Calculated properties

- La2Hf2O7(110) (Fd-3m) on a BaSe3(100) (P-42_1m) substrate: r²SCAN+rVV10 with HSE06 band edges valence band offset ΔEv (positive if lower in BaSe3) -1.96 eV, conduction band offset ΔEc (positive if lower in BaSe3) 2.08 eV
- Ge(100) (Fd-3m) on a Sr3V2O8(0001) (R-3m) substrate: r²SCAN+rVV10 with HSE06 band edges valence band offset ΔEv (positive if lower in Sr3V2O8) 3.95 eV, conduction band offset ΔEc (positive if lower in Sr3V2O8) -0.615 eV